DFT results

GGA-PBEsol predicts that WZnAl2 (space group I4/mmm) has a volume of 14.5 Å³/atom.
HSE06+D3(BJ) gives rhombohedral InGeTe3 (space group R-3) a volume of 29.5 Å³/atom.